Br6 Cu1 Zr1 [C2], neutral H_{i}, periodic cell with 32 atoms; PBEsol+DMFT; largest long-lived d-shell local moment in the paramagnetic state: 0.002 Bohr magnetons; largest equal-time local magnetic moment of any d shell: 0.129 Bohr magnetons
MnBiS2Br [C2/m], (100) surface, 6.2 Å film; PBEsol+DMFT (remark: not the ground state); largest long-lived d-shell local moment in the paramagnetic state: 4.825 Bohr magnetons; largest equal-time local magnetic moment of any d shell: 4.843 Bohr magnetons